DFT results

r2SCAN+rVV10 predicts that YAt2Br (C2/m) has a cell volume per atom of 42.7 Å^3/atom.

r2SCAN predicts that Cu2MgSr8 (#12) has a cell volume per atom of 41.3 Å^3/atom.